crystal; space group; case; functional; calculated minimum direct band gap [eV]
silicon(IV) selenide; Ibam; at the lattice parameters of SiS2; HSE06@PBE; 2.434